Computed values

| crystal | symmetry | system | theory | remark | result |
|---|---|---|---|---|---|
| dissociation of adsorbed N2H4 into 2 adsorbed NH2 on Mo(110) at an I precoverage of 6.2 nm⁻² | - | 1.12 nm² cell | optB88-vdW//rev-vdW-DF2 | the same calculation in rev-vdW-DF2 missed its lab check on clean surfaces' barriers; any barrier to entering the layer is left out; only an estimate, as no saddle converged | energy of the activated complex relative to the reactant in the gas phase -0.48 eV |
| a-InGaZnO (In:Ga:Zn = 3:2:1) | - | In atom (bonded to 5 O; 3.04 Å from the defect) at interstitial H (charge +1; as a hydroxyl; nearest metals In at 2.6 Å, In at 2.6 Å, Ga at 2.6 Å, Ga at 2.7 Å and In at 3.0 Å) | HSE06 on r2SCAN geometries | such values missed their lab check, which had only other elements; a learned potential made the glass | ¹¹⁵In nuclear quadrupole coupling constant (C_Q) 244 MHz |
| alpha-quartz O2Si | P3221 | (Ga_Si + Ga_Si) complex, charge -1, spin 1/2, about C1 symmetry, nucleus: Ga with 4 O at 1.77 to 1.92 Å, part of the defect, 1.92 Å from the atom with the most spin | HSE06 | - | e²qQ/h for ⁶⁹Ga 40.5 MHz; quadrupole asymmetry parameter 0.24; N↑ − N↓ in the atom's Voronoi cell -0.005 electrons; spin-up minus spin-down s occupation in the atom's PAW sphere -0.004 electrons; site-projected net spin of p character (PAW sphere) -0.010 electrons; atomic d spin population ρd (PAW sphere) 0.003 electrons |
| 4H-CSi | - | complex of a C-on-Si antisite defect and a vanadium-for-Si substitution, in its lowest form at each charge | DD-r2SCAN | not checked against measurements | relaxation volume ΔV_rel of the 0 charge state -6.3 Å^3; dE_f/dε for biaxial strain in the (001) plane, tension positive, q = 0 133 meV/%; minimum ∂E_form/∂ε over orientations, uniaxial tension along [100] with lateral relaxation, charge state 0 21 meV/%; rate of change of the formation energy with uniaxial-stress tensile strain along [100], q = 0, highest value over orientations 71 meV/% |
| bare MgO(100) | - | N atom (bonded to 2 C and Zr, and to Mg of the surface; N-C 1.46 Å, N-Zr 2.09 Å, N-surface Mg 2.45 Å) of intact adsorbed Zr(NMe2)4, coverage 0.71 per nm² | r2SCAN+rVV10 | - | vertical distance above the highest heavy atom of the adsorbate-free surface 2.4 Å |
| H-terminated Ge(100)-(2×1) (one H per dimer atom) | - | etch step (*Ge)GeH3 + *Ge-H → *Ge + *Ge + GeH4(g) (GeH4 leaving, with a neighbour's H; once the site has reacted with 2 H2), 1.28 nm² cell | transition-state theory on rev-vdW-DF2//r2SCAN+rVV10 | r2SCAN+rVV10 missed its lab check on barriers | barrier-crossing rate constant at 25 °C, expressed as log10(k/s⁻¹) -5.3; barrier-crossing rate constant at 250 °C, expressed as log10(k/s⁻¹) 2.9; barrier-crossing rate constant at 600 °C, expressed as log10(k/s⁻¹) 7.3 |
| amorphous In2O3 (a-In2O3) | - | O atom (bonded to 4 In; 3.07 Å from the defect) at an O vacancy (charge 0; the missing O was bonded to 4 In; nearest metals In at 2.0 Å, In at 2.1 Å, In at 2.3 Å, In at 2.8 Å and In at 3.4 Å) | HSE06 on r2SCAN geometries | such values missed their lab check; a learned potential made the glass; the structure isn't a minimum in HSE06; it may ionize in a larger cell | ¹⁷O NMR quadrupolar coupling parameter C_Q 2.06 MHz |
| tellurobismuthite (Bi2Te3) | - | Mn_i defect | r2SCAN+rVV10 | a lower state may be missing | number of unpaired spins in charge state +2 5; Mn site-projected magnetic moment inside the PAW augmentation sphere, defect charge +2 4.32 μB |